Computed values

tetragonal HgF in No. 139 | vdW-DF2 | length of lattice vector a 3.878 Å | c-axis length 11.165 Å; vs measured: a = 3.673, c = 10.884 Å